DFT results

## rhombohedral Al7P4As3 (space group R3m, #160), R3m order with 43% unlike pairs
LDA results
remark: doubtful: it includes the strain energy of another functional's geometry
enthalpy of formation: -0.5 eV per atom

## tetragonal Li5FBr4 (space group I4/mmm, #139)
GGA-PBE results
enthalpy of formation: -1.8 eV per atom

## orthorhombic TaTiO4 (space group Pmmm, #47)
SCAN results
remark: doubtful: it includes the strain energy of another functional's geometry
enthalpy of formation: -3.1 eV per atom

## tetragonal Mo2Ti3N5 (space group I4/mmm, #139)
LAK results
remark: doubtful: it includes the strain energy of another functional's geometry
enthalpy of formation: -1.1 eV per atom

## rhombohedral Sn3Si2 (space group R3m, #160)
RPBE results
remark: doubtful: it includes the strain energy of another functional's geometry
enthalpy of formation: 0.2 eV per atom

## anatase HfO2
LDA results
enthalpy of formation: -4.0 eV per atom
observed: HfO2 (monoclinic, P21/c): formation enthalpy = -1144.7 kJ/mol (298 K)

## rhombohedral PtNi3Si4 (space group R3, #146)
GGA-PBE results
remark: doubtful: it includes the strain energy of another functional's geometry
enthalpy of formation: -0.3 eV per atom

## Dy4MnSe7 (space group Cm)
GGA-PBE results
enthalpy of formation: -1.9 eV per atom

## monoclinic TaNbC (space group Pm, #6)
WC results
remark: doubtful: it includes the strain energy of another functional's geometry
enthalpy of formation: -0.6 eV per atom

## monoclinic AuGaTe2 (space group C2/m, #12)
GGA-PBE results
enthalpy of formation: -0.1 eV per atom

## cubic ZrO2 (space group Fm-3m)
rSCAN results
remark: doubtful: it includes the strain energy of another functional's geometry
enthalpy of formation: -3.7 eV per atom
observed: ZrO2 (monoclinic, P21/c): formation enthalpy = -1100.6 kJ/mol (298 K)

## monoclinic Nb2VN3 (space group C2/m, #12)
r²SCAN results
enthalpy of formation: -1.1 eV per atom